Calculated properties

## gaseous Mo(EtCp)(CO)(NO), name: carbonyl(ethylcyclopentadienyl)(nitrosyl)molybdenum
G0W0@ωB97X-D3(BJ)//ωB97X-D3(BJ) results
remark: not checked against measurements
electron binding energy of occupied level 7, numbered downward from the highest with degenerate levels taken together: 13.5 eV
electron binding energy of occupied level 8, numbered downward from the highest with degenerate levels taken together: 14.1 eV
electron binding energy of occupied level 9, numbered downward from the highest with degenerate levels taken together: 14.6 eV
electron binding energy of occupied level 10, numbered downward from the highest with degenerate levels taken together: 14.7 eV
electron binding energy of occupied level 11, numbered downward from the highest with degenerate levels taken together: 15.2 eV
electron binding energy of occupied level 12, numbered downward from the highest with degenerate levels taken together: 15.4 eV

## rutile TiO₂, clean (110) surface, ordered monolayer of the sulfonic acid C12H26O3S (R-SO3H → RSO3* + H*, R = dodecyl, H* on a surface anion), 3.49 molecules per nm², 2 per cell
optB88-vdW on rev-vdW-DF2 geometries results
remark: this kind of calculation missed its lab check; sensitive to the slab's thickness; such changes were mostly too negative
vacuum level shift ΔE_vac on coating, excluding band bending: -0.90 eV

## rutile GeO2 (P42/mnm), As on O's site
DD-RSH-CAM results
distance between As and its nearest neighbor O in the +7 charge state: 1.75 angstrom
off-centre displacement of the As atom at charge +7: 1.52 angstrom

## α-cristobalite SiO2(101) with 4.9 single silanols per nm², C atom (in C4H12NO3Si; bonded to 3 H and O) of the adsorbed product of the step O-SiMe2(NMe2)* + O3 → O-SiMe(NMe2)(OOOMe)* (earlier: SiMe2(NMe2)2 binds at O-H and loses NMe2 as HNMe2), coverage 0.61 per nm²
HSE06 ΔSCF on r²SCAN+rVV10 geometries results
remark: its lab check passed, but had no case like this; the product may have lower forms
binding energy E_b of the carbon 1s level with respect to the vacuum level of the surface without adsorbates (calibrated to one measured line): 291.64 eV